Computed values

compound & space group & case & theory & remark & result \\
\hline
beta-trisilicon tetranitride & - & H at an interstitial site ($\mathrm{H_{i}}$), net spin 0 μB at charge +1 and 1 μB at charge 0, in a metastable form at charge 0 & r2SCAN meta-GGA & one charge is never the lowest (negative U); from an extrapolated curve; such values missed their lab check & ΔE$_{rel}$ at q = 0, initial geometry q = +1 1.21 eV; Huang–Rhys S of the final charge state 0 after a vertical transition at the geometry of charge state +1 22 \\
InGaZnO4 & P2/m & Co on Ga's site, with its cations ordered, net spin 3 μB at charge +1 and 4 μB at charge 0 & HSE06 hybrid DFT & the spin is unsure; from an extrapolated curve; such values missed their lab check & ΔE$_{rel}$ at q = +1, initial geometry q = 0 0.82 eV; Huang–Rhys S of the final charge state +1 after a vertical transition at the geometry of charge state 0 17 \\
monoclinic hafnium dioxide & P2$_1$/c, no. 14 & Ir at an interstitial site ($\mathrm{Ir_{i}}$), net spin 1 μB at charge +4 and 0 μB at charge +3 & DD-r2SCAN & an unsure charge correction; such values missed their lab check & ΔE$_{rel}$ at q = +4, initial geometry q = +3 0.87 eV; Huang–Rhys S of the final charge state +4 after a vertical transition at the geometry of charge state +3 19; ħω_eff, charge state q = +4, along the +4/+3 configuration coordinate 39 meV; ΔE$_{rel}$ at q = +3, initial geometry q = +4 0.89 eV; Huang–Rhys S of the final charge state +3 after a vertical transition at the geometry of charge state +4 19; ħω_eff, charge state q = +3, along the +4/+3 configuration coordinate 38 meV \\
α-quartz silicon dioxide & - & Pd on the Si site (PdSi), net spin 1 μB at charge +1 and 2 μB at charge 0 & DD-r2SCAN & the spin is unsure; a lower state was found; such values missed their lab check & ΔE$_{rel}$ at q = +1, initial geometry q = 0 0.92 eV; Huang–Rhys S of the final charge state +1 after a vertical transition at the geometry of charge state 0 23; ħω_eff, charge state q = +1, along the +1/0 configuration coordinate 29 meV; ΔE$_{rel}$ at q = 0, initial geometry q = +1 0.96 eV; Huang–Rhys S of the final charge state 0 after a vertical transition at the geometry of charge state +1 22; ħω_eff, charge state q = 0, along the +1/0 configuration coordinate 32 meV \\
hexagonal La2O3 & P-3m1 & vacancy of O, on the O site with 6 La neighbours at a mean 2.73 Å, net spin 0 μB at charge 0 and 1 μB at charge -1 & DD-r2SCAN & one charge is never the lowest (negative U); such values missed their lab check & ΔE$_{rel}$ at q = 0, initial geometry q = -1 1.03 eV; Huang–Rhys S of the final charge state 0 after a vertical transition at the geometry of charge state -1 30; ħω_eff, charge state q = 0, along the 0/-1 configuration coordinate 29 meV; ħω_eff, charge state q = -1, along the 0/-1 configuration coordinate 28 meV \\
c-elemental silicon & - & complex formed by a substitutional Se atom and a substitutional Se atom (SeSi–SeSi), net spin 1 μB at charge +1 and 0 μB at charge 0 & HISS & depends on the cell's size; such values missed their lab check & ΔE$_{rel}$ at q = +1, initial geometry q = 0 0.01 eV; Huang–Rhys S of the final charge state +1 after a vertical transition at the geometry of charge state 0 0.58; ħω_eff, charge state q = +1, along the +1/0 configuration coordinate 25 meV; ΔE$_{rel}$ at q = 0, initial geometry q = +1 0.01 eV; Huang–Rhys S of the final charge state 0 after a vertical transition at the geometry of charge state +1 0.56; ħω_eff, charge state q = 0, along the +1/0 configuration coordinate 25 meV \\
4H-SiC & P63mc & F on C's site, on the quasi-cubic site of C, net spin 1 μB at charge 0 and 0 μB at charge -1, in a metastable form at charge -1 & r2SCAN meta-GGA & one charge would lose its carrier to a band; such values missed their lab check & ΔE$_{rel}$ at q = 0, initial geometry q = -1 0.48 eV; Huang–Rhys S of the final charge state 0 after a vertical transition at the geometry of charge state -1 9.8; ħω_eff, charge state q = 0, along the 0/-1 configuration coordinate 43 meV; ΔE$_{rel}$ at q = -1, initial geometry q = 0 0.31 eV; Huang–Rhys S of the final charge state -1 after a vertical transition at the geometry of charge state 0 5.6; ħω_eff, charge state q = -1, along the 0/-1 configuration coordinate 45 meV \\
alpha-aluminium oxide & - & Ga on the Al site (GaAl), net spin 0 μB at charge 0 and 1 μB at charge -1 & DD-r2SCAN & one charge is never the lowest (negative U); such values missed their lab check & ΔE$_{rel}$ at q = 0, initial geometry q = -1 2.22 eV; Huang–Rhys S of the final charge state 0 after a vertical transition at the geometry of charge state -1 38; ħω_eff, charge state q = 0, along the 0/-1 configuration coordinate 53 meV; ħω_eff, charge state q = -1, along the 0/-1 configuration coordinate 48 meV; FWHM at 0 K of the luminescence from hole capture by a centre of charge -1 0.84 eV \\